Computed values

r2SCAN+rVV10 run on ordered MoSe1.75S0.25 in R3m, nanosheet, 1L (remark: doubtful) finished: E_vac − E_CBM = 3.86 eV